Calculated properties

Q: What does DFT (PBE) give for YBS3 [Pna21, No. 33]?
A: The ρ_calc is 3.35 g/cm^3, the energy above the convex hull of competing phases is 50 meV per atom and the atomisation energy per atom is 5.15 eV/atom.

Q: What does rev-vdW-DF2 give for 2H-tantalum diselenide [P63/mmc, No. 194]?
A: The ρ_calc is 8.61 g/cm^3 and the total DOS at the Fermi energy is 0.86 per eV per atom.
In the lab, it shows a density of 8.66 g/cm³ (2H).

Q: What does r2SCAN+rVV10 give for tetragonal CsAgCl2?
A: The ρ_calc is 4.25 g/cm^3, the energy above the convex hull of competing phases is -7 meV per atom and the atomisation energy per atom is 3.16 eV/atom.

Task: estimate the r2SCAN+rVV10 result for tungsten oxytrichloride [P42nm, No. 102].
Answer: ρ_calc 4.70 g/cm^3, energy above the convex hull of competing phases -14 meV per atom and atomisation energy per atom 4.52 eV/atom

Task: estimate the PBE+U result for NiFe(PO4)F [C2/c, No. 15].
Answer: ρ_calc 3.98 g/cm^3

Q: What does DFT (r2SCAN) give for Cs2Hg3Te2O10 [P-1, No. 2]?
A: The ρ_calc is 6.36 g/cm^3 and the atomisation energy per atom is 3.11 eV/atom.

Q: What does DFT (PBE) give for Cs4PdSn4 [C2/c, No. 15]?
A: The ρ_calc is 4.67 g/cm^3, the energy above the convex hull of competing phases is -13 meV per atom and the atomisation energy per atom is 2.50 eV/atom.

Q: What does DFT (r2SCAN) give for Cs7Fe4As4Br5 [P4/mmm, No. 123]?
A: The ρ_calc is 4.85 g/cm^3, the energy above the convex hull of competing phases is 29 meV per atom, the atomisation energy per atom is 3.27 eV/atom and the total DOS at the Fermi energy is 0.19 per eV per atom.